## Sc2GeTe (R3m)
DFT-HSE06 results
remark: doubtful: it includes the strain energy of another functional's geometry
energy relative to the P63/mmc structure: 99.33 meV/atom